| Crystal | Space group | System | Functional | Remark | Energy relative to the C2/m order with 56% unlike pairs [meV/atom] |
|---|---|---|---|---|---|
| BiSbTe₃ | C2/m | C2/m ordered phase, 67% dissimilar pairs | MACE-MPA-0+D3(BJ) (machine-learned potential) | - | 0.229 |
| Sn₃S₂Se₄ | C2/m | C2/m ordered phase, 44% dissimilar pairs | r2SCAN+rVV10 | doubtful: it includes the strain energy of another functional's geometry | -0.492 |
| BiSbSeTe₂ | C2/m | C2/m ordered phase, 67% dissimilar pairs | PBE+D3(BJ) | - | 0.825 |